Simulation summary

Calculations on Al2InN3 (P-3m1) (-0.8% strain applied along the [11-20] axis) with hybrid DFT (HSE06) yield a theoretical smallest direct gap of 4.231 eV.
With DFT-PBEsol, we obtain for Bi2SnZn (I-42d) (uniaxial [001] strain of +1.5%, laterally clamped) a theoretical band gap of 0.00 eV.
Calculations on ScCuS2 (P3m1) with DFT (LDA) (remark: doubtful: it includes the strain energy of another functional's geometry) yield an energy of formation of -1.43 eV per atom.
With r²SCAN+rVV10, we obtain for HgS2Zn (Pna21) ((001) plane strained biaxially by +2%) a volume of 22.7 Å³ per atom.
With hybrid DFT (HSE06), we obtain for CuMo (Pmmn) a theoretical band gap of 0.00 eV.
With hybrid DFT (HSE06), we obtain for N2TiZr (R-3m) a density of states within about 0.2 eV of the Fermi level of 0.331 states/eV per atom and a mean Fermi velocity of 8.037 10⁵ m/s.
With hybrid DFT (HSE06), we obtain for AgNaTe (P4/nmm) a lowest optical phonon at the zone centre (negative if imaginary) of 39.32 cm⁻¹.
With optB88-vdW, we obtain for CrS2 (P-3m1) a theoretical band gap of 0.00 eV.
With DFT-PBEsol, we obtain for AuLaOS (Cmme) an energy of formation of -2.04 eV per atom.
With r²SCAN+D3(BJ), we obtain for Al2As5B2In (R3m) (under +1.12% shear between [11-20] and [0001]) a theoretical band gap of 0.00 eV.
With SOGGA, we obtain for HfIn2Zn (C2/m) a volume of 19.1 Å³ per atom.
Calculations on BrF2Na (P63/mmc) (-1.5% strain applied along the [0001] axis) with DFT-PBEsol (remark: without LO-TO splitting) yield a top optical phonon of 526 cm⁻¹.
Calculations on GaAlPBi (P3m1) (on the lattice of GaAlPSb) with DFT (LDA) yield a density of states within about 0.2 eV of the Fermi level of 0.139 states/eV per atom.
Calculations on Zn4SeS2Te (I-4) (-2% biaxial strain in the (100) plane) with DFT-PBEsol yield a volume of 21.6 Å³ per atom.
Calculations on Mg6O3SSe2 (P1) (at 6 GPa) with hybrid DFT (HSE06) yield a theoretical band gap of 4.08 eV.
With DFT (LDA), we obtain for HgPb2Te4Zn (C2/m) a theoretical band gap of 0.00 eV.